[BEEF-vdW, on RPBE's structures] D022 VPt3, (112) surface, slab: large: adsorption energy of C by BEEF-vdW = 2.23 eV, adsorption energy of O by BEEF-vdW = -0.73 eV, adsorption energy of C less that of O by BEEF-vdW = 2.96 eV
[r2SCAN] Y5AgCdBi (Fmmm): net magnetic moment = 0.00 μB per atom
[r2SCAN+rVV10] Sr2CaGeI2 (C2/m, no. 12): formation energy = -1.34 eV per atom
[r2SCAN] RbKSe (F-43m, no. 216): formation energy = -1.27 eV per atom
[r2SCAN+U] CuMnVO4 (P-1, no. 2): formation energy = -1.90 eV per atom
[r2SCAN+rVV10] CsBiTe2 (R-3m, no. 166): net magnetic moment = 0.00 μB per atom
[r2SCAN+rVV10] In2SeS2 (R-3m): density = 5.30 g/cm³, cohesive energy = 3.52 eV/atom
[r2SCAN] TlZr3Te2 (P4/mmm, no. 123): volume = 26.5 Å³ per atom
[r2SCAN+rVV10] Hg2ZnBeTe4 (I-42m, no. 121): calculated least direct gap = 0.86 eV
[r2SCAN+rVV10] Bi2MgTe4 (R-3m, no. 166): formation energy = -0.48 eV per atom
[r2SCAN] ZnAl6SiP8 (P3m1, no. 156), (0001) surface: surface energy = 1.05 J/m²
[G0W0 from r2SCAN] MgScReN4 (Imma), start: r²SCAN: least direct gap by G0W0 from r2SCAN = 2.92 eV, excess of the least direct gap over the band gap by G0W0 from r2SCAN = 0.09 eV